Computed values

- amorphous SiO2 with 4.1 OH per nm², HfCl4 adsorbed on a full inhibitor layer of 1,3-dimethylimidazol-2-ylidene (bound by IMe + H* → C5H9N2*; 0.7 per nm²), 1.45 nm² cell: r²SCAN+rVV10 (remark: not checked against measurements; includes a rearrangement of the surface; one patch of a glass that a learned potential made; the slab has a lower form) molecular ΔE_ads (negative for binding) -2.37 eV